Calculated properties

When HgZn4Se4Te (space group Imm2) is calculated with TM, the reciprocal of the direction-averaged inverse hole effective mass is 0.512 mₑ.

We ran HSE06 on cubic Nd₃SrN (neodymium strontium nitride) (space group Pm3̄m, no. 221) and found that its net magnetization is 2.35 μ_B/atom.

When trigonal Cu₂GeS₃ (space group P31m, no. 157) is calculated with PET-OMat-S (machine-learned potential), the c44 is 18.62 GPa, the VRH Poisson's ratio is 0.373, the longitudinal wave speed c_L in a polycrystal is 4.625 km s⁻¹, the aggregate shear-wave velocity V_S is 2.080 km s⁻¹ and the Debye temperature (elastic) is 261.4 K. In experiments on Cu2GeS3 (Cc), the Debye temperature is 254 K (300 K). In experiments on Cu2GeS3 (high-temperature cubic, F-43m), the longitudinal speed of sound is 5.66 km/s (polycrystal, ultrasonic).

When NaMgAu2In2 (space group P-3m1) is calculated with r2SCAN, the lowest optical phonon frequency at Γ (imaginary shown as negative) is 25.69 cm^-1.

When monoclinic In₂AlSb₃ (indium aluminum antimonide) (space group Cm, no. 8) is calculated with r2SCAN, the calculated density is 5.188 g cm⁻³, the nearest-neighbor distance averaged over all atoms is 2.740 Å, the a-axis length is 23.60 Å, the b is 4.547 Å, the lattice parameter c is 7.869 Å and the β (conventional cell) is 109.4 degrees.

When tetragonal TaAs (tantalum arsenide) (space group I4₁md, no. 109) (under uniaxial strain of +1.5% in the [001] direction) is calculated with AM05, the cell volume per atom is 17.1 Å³ per atom.

We ran PET-OMat-S (machine-learned potential) on In4GaAsSb4 (space group Imm2) (+2.4% biaxial strain in the (001) plane, other dimensions held) and found that its E_strained − E_unstrained is 10.09 meV atom⁻¹ and its average in-plane stress (tensile positive) is 1.903 GPa.

We ran SOGGA on TaIrAu (space group Imm2) (remark: doubtful: it includes the strain energy of another functional's geometry) and found that its formation energy from the elements is -0.35 eV atom⁻¹.